Computed values

TlGaO₂ [Ima2], neutral Tl vacancy, 32-atom cell, chemical potentials of the pure elements by r2SCAN+rVV10 → energy of formation 1.98 eV
TaNb₁₄Sn [P4/mmm], neutral Nb vacancy (site 1 of 5), 32-atom cell, chemical potentials of the pure elements by r2SCAN → energy of formation 2.69 eV
Rb2PdSe2 [Immm], neutral Se interstitial, 35-atom cell, from the pure elements by r2SCAN+D3(BJ)-ATM → energy of formation 0.80 eV
MgCdZn₅O₇ [R3m], neutral Cd on the Zn site (site 3 of 5), 42-atom cell, chemical potentials of the pure elements by r2SCAN+D3(BJ)-ATM → energy of formation 1.08 eV
SiSn [Pmm2], neutral Si vacancy (site 6 of 6), 24-atom cell, Si-rich by SevenNet-0 (machine-learned potential) (remark: doubtful: it relaxed to a cell whose proportions differ from the given one's by over 8%) → energy of formation 2.22 eV
Ta₄Al₅ [I4/mmm], neutral H interstitial defect, 27-atom cell, Ta-rich growth conditions by r2SCAN → energy of formation 0.24 eV
Y2ZnAl [Amm2], neutral Zn-on-Al antisite, 24-atom cell, from the pure elements by BEEF-vdW (remark: doubtful: it includes the strain energy of another functional's geometry) → energy of formation 0.20 eV
Pt₇Ge [Fm-3m], neutral Ge vacancy, 32-atom cell, Pt-rich growth conditions by rMS-RPBEl → energy of formation 0.23 eV